{"compound": "the gas-phase dissociative ionization e⁻ + C2F4 → CF2⁺ + CF2 + 2 e⁻", "system": "parent molecule: tetrafluoroethylene", "method": "PBE0-D3(BJ)//ωB97X-D3(BJ)", "thermochemical threshold energy at 0 K [eV]": 14.41}
{"compound": "electron-impact ion-pair formation from gas-phase Si₃Cl₈ giving rearranged SiCl₃SiClSiCl₃⁺ and Cl⁻", "system": "parent molecule: octachlorotrisilane", "method": "r²SCAN-D4//ωB97X-D3(BJ)", "remark": "not checked against measurements", "thermochemical threshold energy at 0 K [eV]": 8.34}
{"compound": "gas-phase dissociative ionization e⁻ + SiF4(NMe3) → SiF4 + NMe3⁺ + 2 e⁻", "method": "ωB97M-V//ωB97X-D3(BJ)", "remark": "not checked against measurements", "thermochemical threshold energy at 0 K [eV]": 8.26}
{"compound": "the gas-phase dissociative ionization e⁻ + GaMe2(OAc) → GaMe2⁺ + OAc + 2 e⁻", "method": "ωB97M-V//ωB97X-D3(BJ)", "remark": "not checked against measurements", "thermochemical threshold energy at 0 K [eV]": 10.96}
{"compound": "the gas-phase dissociative electron attachment e⁻ + NH2Cl → NHCl⁻ + H", "method": "B2GP-PLYP-D3(BJ)//ωB97X-D3(BJ)", "remark": "not checked against measurements", "thermochemical threshold energy at 0 K [eV]": 2.60}
{"compound": "electron attachment to an isolated MgBr(NH₂) molecule with dissociation into neutral MgBr and the NH₂⁻ anion", "method": "r²SCAN-D4//ωB97X-D3(BJ)", "remark": "not checked against measurements", "thermochemical threshold energy at 0 K [eV]": 2.76}
{"compound": "dissociative electron attachment to gas-phase ReO₃Cl yielding Cl⁻ and ReO₃", "method": "PBE0-D3(BJ)//ωB97X-D3(BJ)", "remark": "not checked against measurements", "thermochemical threshold energy at 0 K [eV]": 0.71}
{"compound": "dissociative electron attachment to gas-phase RuH₂(CO)₄ yielding H⁻ and RuH(CO)₄", "method": "PBE0-D3(BJ)//ωB97X-D3(BJ)", "remark": "not checked against measurements", "thermochemical threshold energy at 0 K [eV]": 2.34}
{"compound": "gas-phase dissociative electron attachment e⁻ + pyrrolidine → NC4H8⁻ + H", "method": "CCSD(T)//ωB97X-D3(BJ)", "remark": "not checked against measurements", "thermochemical threshold energy at 0 K [eV]": 3.25}
{"compound": "NH⁺ + N + 2e⁻ channel in electron ionization of gaseous N₂H", "system": "parent molecule: diazenyl radical", "method": "ωB97M-V//ωB97X-D3(BJ)", "remark": "not checked against measurements; a ground state's spin is unsure; the neutral has a lower form", "thermochemical threshold energy at 0 K [eV]": 19.51}
{"compound": "gas-phase dissociative electron attachment e⁻ + Al(allyl)Me2 → AlMe2 + allyl⁻", "method": "CCSD(T)//ωB97X-D3(BJ)", "remark": "not checked against measurements", "thermochemical threshold energy at 0 K [eV]": 2.49}
{"compound": "HfH₃⁺ + SH + 2e⁻ channel in electron ionization of gas-phase HfH₃(SH)", "method": "B2GP-PLYP-D3(BJ)//ωB97X-D3(BJ)", "remark": "not checked against measurements", "thermochemical threshold energy at 0 K [eV]": 11.69}